crystal, system, method, summed spin population Σρ(Re) [electrons], summed spin population Σρ(Si) [electrons]
diamond cubic elemental silicon, "Re on a lattice site, charge +1, spin 1, about Td symmetry", DD-PBE0 on HSE06 geometries, 1.48, 0.52